(101)-oriented alpha-cristobalite SiO2 with a silanol number of 4.9 OH/nm2 (all single silanols), reaction O-SiH2(NHtBu)* + MeOH → O-SiH2(OMe)* + tBuNH2 (co-reactant's ligand exchange; following O-H* + SiH2(NHtBu)2 → O-SiH2(NHtBu)* + tBuNH2; the grafted Si is bonded to one O of the surface), periodic cell with a 1.63 nm² cross section by r2SCAN+rVV10 (remark: the saddle covers only part of the step) => TS bond length of the new Si-O bond 2.16 angstrom, TS bond length of the new H-O bond 1.30 angstrom, TS bond length of the new H-N bond 1.05 angstrom, interatomic O-H distance at the TS for the shorter of two bonds that break 1.11 angstrom, transition-state O-H bond length, longer of the two bonds broken 1.73 angstrom, saddle-point distance R(Si···N) of the bond broken in the reaction 1.86 angstrom